Simulation summary

According to DFT-r2SCAN, GdCuGe [P6$_3$/mmc, #194] has a net magnetization of 0.00 Bohr magnetons per atom.

According to r²SCAN+U, AgCuCd$_2$F$_8$ [P$\bar{1}$, #2] has a per-atom electron population of the occupied F(2p) states of 5.7 and an occupied F 2p band center relative to the valence band maximum of -3.07 eV.

At the DFT-r2SCAN level, Mn$_6$Ge$_2$P [P$\bar{6}$2m, #189] shows a C11 of 265 GPa, a C12 of 94.2 GPa, a C13 of 105 GPa, a C33 of 190 GPa and a C44 of 101 GPa.

According to DFT-r2SCAN, Ag$_6$AuSb [P$\bar{1}$, #2] has an average Bader charge of Ag of 0.06 e, an average Bader charge of Au of -0.40 e and an average Bader charge of Sb of 0.01 e.

At the DFT-r2SCAN level, HoAu2In [Fm-3m] shows a modulus of elasticity in shear of 24.3 GPa, a Young modulus of 67.8 GPa, a lateral contraction ratio ν of 0.39, a theoretical density of 13.5 g/cc, a bulk modulus B of 106 GPa and an elastic anisotropy index Aᵁ of 1.6.

At the DFT-r2SCAN level, NbSi [Cmcm] shows an intensity reflection coefficient at 450 nm of 45 %, an intensity reflection coefficient at 550 nm of 51 %, an intensity reflection coefficient at 633 nm of 52 % and an intensity reflection coefficient at 650 nm of 52 %.

According to r²SCAN+rVV10 shifted to the HSE06 gap, C$_6$H$_4$N$_2$O$_7$U [C2, #5] has a long-wavelength refractive index of 1.71, an electronic contribution to the dielectric constant of 2.92, a n at 589 nm of 1.74, a long-wavelength Δn of 0.163, a birefringence at 589 nm of 0.187 and an Abbe number (ν$_d$) of 27.

At the DFT-r2SCAN level, Mg2PdAu [Fm-3m] (remark: metallic, and in good metals electrons carry most of the heat) shows a Pugh ratio (K/G) of 2.95, a longitudinal speed of sound of 4.05 km s⁻¹, a transverse wave speed c$_T$ of 1.96 km s⁻¹, a mean acoustic wave velocity of 2.20 km s⁻¹, a θ$_{Debye}$ of 257 K and a theoretical minimum κ$_L$ of 0.68 W/(m K).